Simulation summary

Within r2SCAN+U, CuMnCrO4 (space group Imma) is found to have a magnetisation of 0.97 T and a spin polarisation at Fermi level of 100 %.

NpBr4 (space group C2/m) was studied in r2SCAN+rVV10, where its magnetisation equals 0.21 T.

Within r²SCAN, V₂Gd₂O₇ (space group Fd-3m, cubic) is found to have a magnetisation of 0.82 T and a spin polarisation at Fermi level of 100 %.

CrTeI (space group Pmmn, orthorhombic) was studied in r2SCAN+rVV10, where its magnetisation equals 0.39 T and its spin polarisation at Fermi level equals 61 %.

Within r2SCAN+rVV10, PaH2Cl2 (space group R-3m) is found to have a magnetisation of 0.14 T and a spin polarisation at Fermi level of 100 %.

NbMnSe₄ (space group P2/m, monoclinic) was studied in r2SCAN+rVV10, where its magnetisation equals 0.34 T and its spin polarisation at Fermi level equals 64 %.

Within r2SCAN+rVV10, Ce2NiSiI2 (space group P3m1) is found to have a magnetisation of 0.13 T.

Within r2SCAN+U, V₄KO₁₀ (space group Cmcm, orthorhombic) is found to have a magnetisation of 0.059 T and a spin polarisation at Fermi level of 100 %.